Calculated properties

IrPTe (Pbca), (001) surface, 18.3 Å film by HSE06 hybrid DFT → avg. NN distance r_NN 2.399 Å, geometric slab thickness excluding atomic radii 16.73 Å, minimum interatomic distance 2.277 Å
Ge2STe (P21/m), (100) surface, 17.3 Å film by TASK → VBM depth below vacuum 4.43 eV
NbPd₉Ag₂ (#123), Cd_Ag, on 1 of 4 sublattice sites by HSEsol → average DOS within approximately ±0.4 eV of the Fermi level 0.503 states/eV per atom
Sc₁₂FeAl₃ (#123), Mn_Sc (site 2 of 5), on 1 of 24 sublattice sites by DFT (PBEsol) → cell length a 4.343 Å, c 17.11 Å, ⟨d⟩ from the doped site to its 12 NNs 2.977 Å, ΔV/V (per-atom volumes) -1.810 %
In₄Al₂AsSb₅ (#5) by r2SCAN meta-GGA → calculated E_g 0.55 eV
TiAu₄ (#12), In_Au, on 1 of 24 sublattice sites by DFT (PBEsol) → substitutional energy 0.77 eV
CuAl₄(110) surface (#139), 6.0 Å thick by r2SCAN meta-GGA → WF 4.55 eV
Sn3CuO4 (Amm2), sheet, 1 layer by rVV10 → average DOS within approximately ±0.2 eV of the Fermi level 0.104 states/eV per atom